Q: What does optB88-vdW//rev-vdW-DF2 give for HCO on the (0001) surface of cobalt (remark: the same calculation in rev-vdW-DF2 missed its lab check)?
A: The formation energy (against CH4(g), H2O(g) and H2(g)) is 1.47 eV.